Crystal	Case	Theory	Remark	ΔE_rxn per molecule (vs uncoated surface + gas, negative if favourable) [eV]
pristine (111) facet of Al	ordered monolayer of the thiol C11H24OS (R-SH → RS* + ½ H2, R = 11-hydroxyundecyl), 4.15 molecules per square nanometre, with 2 in the computational cell	BEEF-vdW on rev-vdW-DF2 geometries	not checked against measurements; a thicker slab binds a little more weakly	-1.83
bare wurtzite ZnO(10-10)	ordered monolayer of the phosphonic acid C6H7O3P (R-PO(OH)2 → RPO3H* + H*, R = phenyl, H* on a surface anion), 3.98 molecules per nm², 2 per cell	optB88-vdW on rev-vdW-DF2 geometries	not checked against measurements; protons moved, so the layer isn't quite the equation's product	-3.49